Computed values

MACE-MPA-0 (machine-learned potential) run on YZr₂ (R-3m, #166) finished: average volume per atom = 25.7 Å³ per atom
DFT (PBEsol) run on K₂ScSbTe₂S₂ (P2/m, #10) finished: vt (polycrystal) = 2.322 km s⁻¹, elastic Debye temperature θD = 249.8 K